First-principles data

Formula	Symmetry	System	Theory	Remark	Result
Y2Ag2MgGa2	P1, #1	ordered variant in P1	HSE03+SOC	doubtful: it includes the strain energy of another functional's geometry	ΔE relative to the C2/m configuration 38.38 meV/atom
Ta2Zn2C	R-3m	-	BEEF-vdW	-	heat of formation -0.23 eV atom⁻¹